[rev-vdW-DF2 with spin-orbit coupling] CdI2-type ZnCl2 bilayer with antiparallel AbC AcB stacking, atomic planes listed from the bottom, A/B/C for anions and a/b/c for cations (remark: not checked against measurements): avg. ESP at upper-layer atoms minus avg. ESP at lower-layer atoms = 1.9 mV
[rev-vdW-DF2 with spin-orbit coupling] AbBcA BaCcB configuration of double-layer In2S3 (α-In2Se3 structure type, outer cations tetrahedral, inner cations octahedral), in-plane lattice strained -2% along both axes, site letters run upward, cations lowercase and anions uppercase (remark: not checked against measurements; a layer's own planes slip at some shifts, so it may keep its form only by symmetry): avg. ESP at upper-layer atoms minus avg. ESP at lower-layer atoms = 12.9 mV